Simulation summary

With PET-OMat-S (machine-learned potential), we obtain for trigonal PtNi$_3$Cu$_2$ in P$\bar{3}$m1 (remark: without LO-TO splitting) a maximum zone-center phonon frequency (no LO-TO splitting) of 263 cm-1.
Calculations on orthorhombic Ti$_5$Cu$_6$Al in Immm (+1.6% (010) biaxial strain, out-of-plane dimension fixed) with HSE06 hybrid DFT yield a calculated band gap of 0.0 eV.
Calculations on VTi2Pt2S10 in P-3m1 (on the lattice of VSn2Pt2S10) with r2SCAN+D3(BJ) yield a largest local spin magnetic moment μ$_{spin}$ of 1.365 μB.
Calculations on monoclinic C$_4$H$_7$BrClNS$_2$ in Cc with HSE06+D3 yield a shortest H–neighbor distance in the first coordination shell of 1.086 Å and a distance from H to its farthest first-shell neighbor of 1.095 Å.